We ran DFT (PBEsol) on tetragonal PrAu2Si2(100) surface (space group I4/mmm) (8.5 Å thin film) and found that its ⟨d_NN⟩ is 2.572 Å, its extent of the slab's atomic coordinates along the surface normal is 6.571 Å and its minimum interatomic distance is 2.339 Å.
We ran r2SCAN meta-GGA on monoclinic Co3NiB4 (space group Cm) and found that its avg. distance from Ni to its 7 NNs is 2.126 Å and its avg. distance from Co to its 7 NNs is 2.105 Å.
We ran DFT (PBEsol) on a neutral H interstitial in monoclinic InAl5N5P (space group Cm) (36-atom supercell) and found that its density of states within about 0.4 eV of the Fermi energy is 0.115 states/eV per atom.
We ran HSE06 hybrid DFT on tetragonal Cs3RbBr4 (space group I4/mmm) and found that its calculated largest energy gap near the Fermi level is 5.378 eV and its calculated energy separation between the highest filled and lowest empty states is 5.378 eV.
We ran rVV10 on a sheet of monoclinic SbSeCl (space group C2/m) (2-layer-thick film) and found that its m_e* is 0.28 m_e.
We ran HSE06 hybrid DFT on a neutral native Ge interstitial in hexagonal BaRh6Ge4 (space group P-6m2) (33-atom supercell) and found that its density of states within about 0.4 eV of the Fermi energy is 0.272 states/eV per atom.
We ran r2SCAN meta-GGA on monoclinic Cu4AlGa3Te8 (space group C2) and found that its cell volume per atom is 27.4 Å^3/atom.
We ran r2SCAN meta-GGA on Al on the Ga site (4-fold site) in orthorhombic SrFeGa4 (space group Pmma) (1-in-16 replacement) (remark: doubtful: a label or description may not fit the structure that was computed) and found that its total magnetic moment per cell is 6.202 μB.